Calculations on orthorhombic PdSi2Ti [Pmc2_1, #26] with PET-OMAD-S (machine-learned potential) yield a formation energy of -0.6 eV/atom.